We ran r²SCAN on the point defect Pt_Zn in cubic Zn₄SeS₃ (P-43m) (alloy with an ordered atomic arrangement) and found that its minimum Pt–S interatomic distance in charge state 0 is 2.35 angstrom, its Pt displacement from the ideal lattice site, charge state 0 is 0.33 angstrom, its minimum Pt–S interatomic distance in charge state -1 is 2.30 angstrom, its Pt displacement from the ideal lattice site, charge state -1 is 0.67 angstrom, its minimum Pt–S interatomic distance in charge state -2 is 2.36 angstrom and its Pt displacement from the ideal lattice site, charge state -2 is 0.84 angstrom. We ran HSE on the point defect Pt_Hf in 1T-hafnium disulphide (P-3m1) and found that its minimum Pt–S interatomic distance in charge state 0 is 2.42 angstrom, its Pt displacement from the ideal lattice site, charge state 0 is 0.00 angstrom, its minimum Pt–S interatomic distance in charge state -1 is 2.41 angstrom and its Pt displacement from the ideal lattice site, charge state -1 is 0.00 angstrom.